Calculated properties

Calculations on VMoSSe3 (space group P3m1) (on the lattice of NbMoSSe3) with LAK yield a net moment of 0.17 μB per atom.
Calculations on rhombohedral SiBiSe3 (space group R-3) with r2SCAN+D3(BJ) yield a lowest optical phonon at the zone centre (negative if imaginary) of 31.18 cm⁻¹.
Calculations on monoclinic Pb2CaCl6 (space group C2/m) with rVV10 yield a bulk modulus of 23 GPa.
With DFT (r2SCAN), we obtain for tetragonal SrBaF4 (space group P4/mmm) a mean electron mass of 0.58 electron masses.
Calculations on monoclinic Ta2YLaO8 (space group P2) (-2.4% (001) biaxial strain) with hybrid DFT (HSE06) yield a calculated band gap of 5.61 eV.
With DFT (r2SCAN), we obtain for hexagonal MgCa3 (space group P-6m2) an energy of formation of 0.06 eV per atom.
Calculations on rhombohedral Cr2NbC2 (space group R-3m) (+1.5% uniaxial deformation along [1-100]) with DFT (r2SCAN) (remark: doubtful: the cell may not be fully relaxed) yield a mean distance to the nearest neighbour of 2.010 Å, a shortest distance from Cr to its first shell of neighbours of 1.954 Å and a longest distance from Cr to its first shell of neighbours of 1.957 Å.
With DFT (r2SCAN), we obtain for zircon-type hafnium orthosilicate (+2% (100) biaxial strain) a calculated smallest direct gap of 6.207 eV.
Calculations on Mg2SeTe (space group I-42d) (at 3 GPa) with PET-MAD-S 1.6 (machine-learned potential) yield a volume of 28.0 Å³ per atom.
Calculations on tetragonal AlScN2 (space group I41/amd) (at 4 gigapascals) with TM yield a calculated band gap of 0.95 eV.
Calculations on monoclinic Ga2Ge (space group C2/m) with PET-OMAD-S (machine-learned potential) (remark: doubtful: the cells may differ in a second way, such as a distortion that only some of them made, so their differences needn't come from the stated change) yield a volume of 18.0 Å³ per atom.
With Stillinger-Weber (force field), we obtain for rhombohedral Hg5SeTe4 (space group R3m) an elastic constant C44 of 13.56 GPa, a Poisson's ratio (Hill average) of 0.346, a longitudinal speed of sound in a polycrystal of 2.806 km/s, a transverse speed of sound in a polycrystal of 1.361 km/s and an elastic Debye temperature of 142.6 K.
With DFT (PBEsol), we obtain for cubic ZnBe3Se4 (space group P-43m) a calculated band gap of 2.55 eV.
Calculations on tetragonal Zr2Si3C5 (space group I-4m2) with DFT (PBEsol) yield a density of states within about 0.2 eV of the Fermi level of 0.113 states/eV per atom, a shear modulus (Hill average) of 39.67 GPa, a Young's modulus (Hill average) of 111.0 GPa, an elastic constant C11 of 353.8 GPa, an elastic constant C12 of 47.38 GPa and an elastic constant C13 of 134.3 GPa.
Calculations on η-trimanganese dinitride (space group I4/mmm) (-0.8% uniaxial deformation along [001]) with hybrid DFT (HSE06) yield a volume of 11.2 Å³ per atom.
Calculations on rhombohedral InZnPtBa (space group R3m) (+0.75% uniaxial deformation along [0001]) with PET-OMAD-S (machine-learned potential) yield a lowest optical phonon at the zone centre (negative if imaginary) of 56.35 cm⁻¹.